DFT results

cyclo-C(CHCH)CHCHCHCH adsorbed on Rh(211) | rev-vdW-DF2 | shortest bond from adsorbate C to surface Rh: 2.07 Å | longest C-C bond length within the adsorbate: 1.49 Å